Crystal & Symmetry & System & Functional & Remark & Result & experiment \\
\hline
Ge$_2$BiSbTe$_5$(010) & Cm, no. 8 & 9.1 Å thick layer & LDA & - & work function 4.81 eV & - \\
ZrScHg$_6$ & P-6m2, no. 187 & neutral Zr-on-Hg antisite (ZrHg) (site 1 of 2), 24-atom supercell & r2SCAN & - & density of electronic states g(E) within roughly 0.4 eV on either side of the Fermi level 0.600 states/eV per atom & - \\
AgCu(001) & P4/nmm, no. 129 & 21.5 Å thick layer & PBEsol & - & surface formation energy 1.16 J m-2 & - \\
ScGe2SbS5 & P3m1 & - & SevenNet-0 (machine-learned potential) & doubtful: it includes the strain energy of another functional's geometry & ΔH$_f$ -0.63 eV atom⁻¹ & - \\
Ga4AlSb5 & Cm & Si substituting for Sb (site 1 of 5), 1 in 15 & MACE-MPA-0 (machine-learned potential) & - & substitution energy 0.70 eV & - \\
W$_2$GeSi$_3$ & Amm2, no. 38 & - & SevenNet-l3i5 (machine-learned potential) & - & ΔH$_f$ -0.25 eV atom⁻¹ & - \\
InSbSeTe$_2$ & R3m, no. 160 & ultrathin sheet, layer number N = 1 & PBEsol+D3(BJ) & doubtful & VBM depth below vacuum 4.66 eV & - \\
Zn4TeS3 & P-43m & - & Stillinger-Weber (force field) & - & mean atomic volume 22.1 A^3/atom & - \\
NbV3O8 & C222 & - & LDA & - & density of electronic states g(E) within roughly 0.4 eV on either side of the Fermi level 0.626 states/eV per atom; DOS spin polarization near E$_F$ 81.17 %; maximum local spin moment 1.217 μ_B & - \\
rock-salt CaSe & Fm-3m & (001) surface, 14.9 Å film & PBE & - & surface formation energy 0.37 J m-2 & - \\
calcite-type cadmium carbonate & - & substitutional B impurity at the C site (BC), dopant: B, 25% & PBEsol & - & lattice parameter along the a axis 4.960 Å; length of lattice vector c 16.20 Å; ⟨d⟩ from the doped site to its 3 NNs 1.368 Å; volume change per atom 0.110 % & - \\
Ba$_2$P(10-11) & R-3m, no. 166 & 3.9 Å thick layer & WC & - & work function 2.29 eV & - \\
BaSrO2 & R-3m & (11-20) surface, 5.7 Å film & PBE & - & surface formation energy 1.07 J m-2 & - \\
galena (lead(II) sulfide) & Fm-3m, no. 225 & neutral Cu at an interstitial site (Cu$_{i}$), supercell size: 32 atoms, chemical potential limit: Pb-rich & LDA & doubtful: it includes the strain energy of another functional's geometry & formation enthalpy 0.84 eV & - \\
Al$_5$PAs$_4$(11-20) & R3m, no. 160 & 8.0 Å thick layer & PBE & - & mean nearest-neighbour (NN) spacing 2.426 Å; slab thickness d between the centres of the outermost atoms 6.604 Å; shortest interatomic contact 2.336 Å & - \\
HfZr$_3$Mn$_8$ & P3m1, no. 156 & - & PBEsol & - & ΔH$_f$ -0.25 eV atom⁻¹ & - \\
Al4P3Sb & Pmm2 & - & LDA & - & ΔH$_f$ -0.46 eV atom⁻¹ & - \\
rhombohedral antimony triselenide & - & ultrathin sheet, 2 monolayers & r2SCAN+rVV10 & - & calculated direct band gap 0.432 eV & bulk Sb2Se3 (Pnma): smallest direct gap 1.22 eV \\
CuPt-ordered InGaSb$_2$(11-20) & - & 4.5 Å thick layer & MACE-MPA-0 (machine-learned potential) & - & surface formation energy 0.34 J m-2 & - \\
SrAl$_2$Si$_2$ & - & slab cut parallel to the (11-20) plane, about 8 Å thick, orientation given in the ordered crystal's axes, with calcium in place of the outermost strontium & HSE03 & - & calculated direct band gap 1.243 eV & - \\
Hf5ZrN6 & P2/m & neutral N vacancy (site 4 of 4), 24-atom cell & PBEsol & - & average displacement of first-nearest-neighbor atoms away from the defect site 0.038 Å; max. displacement of host atoms 0.051 Å & - \\
InGa$_2$AsSb$_2$(11-20) & P3m1, no. 156 & 6.5 Å thick layer & PBEsol & doubtful: the gap is so narrow that the bands may be crossed or inverted & calculated direct band gap 0.460 eV & - \\
CrFe4B2Si & I4/mcm & - & LDA & - & total magnetic moment per atom 0.44 μ_B/atom & - \\
NaLi3S6 & Cm & - & PBE & doubtful & effective mass of electrons 0.38 m0 & - \\
Ni$_2$MnFe & P4/mmm, no. 123 & - & WC & - & total magnetic moment per atom 1.86 μ_B/atom & - \\
Zr2Se3S & P21 & - & r2SCAN & - & crystal density 5.481 g cm⁻³; mean nearest-neighbour (NN) spacing 2.658 Å; lattice parameter along the a axis 6.349 Å; length of lattice vector b 6.658 Å; length of lattice vector c 6.548 Å; lattice parameter β (conventional cell) 98.87 degrees & - \\
NaBiS2 & R-3m & - & PBEsol & - & mean atomic volume 23.4 A^3/atom & - \\
Fe3InC & Pm-3m & Al substituting for In, 12.5% Al & PBEsol & - & lattice parameter along the a axis 3.801 Å; ⟨d⟩ from the doped site to its 12 NNs 2.629 Å; volume change per atom -1.003 % & - \\
InVO$_3$ & R32, no. 155 & - & PBE & - & density of electronic states g(E) within roughly 0.4 eV on either side of the Fermi level 0.456 states/eV per atom; DOS spin polarization near E$_F$ 97.29 %; Hill-averaged shear modulus G$_H$ 60.37 GPa; Hill-averaged Young's modulus 162.6 GPa; C11 278.6 GPa; C12 161.1 GPa & - \\
Zn2SeTe & R3m & neutral Zn vacancy (next to 3 Se and 1 Te), 28-atom cell & mBJ & - & calculated maximum gap around the Fermi energy 2.250 eV; calculated HOMO-LUMO gap 0.000 eV & undoped ZnSe0.5Te0.5 (alloy, F-43m): band gap 2.12 eV \\
Pb$_4$SnSe$_5$(010) & R-3m, no. 166 & 6.4 Å thick layer & SevenNet-l3i5 (machine-learned potential) & - & surface formation energy 0.42 J m-2 & - \\
NiAuSn$_8$(010) & C222, no. 21 & 5.8 Å thick layer & LDA & doubtful & density of electronic states g(E) within roughly 0.2 eV on either side of the Fermi level 0.193 states/eV per atom & - \\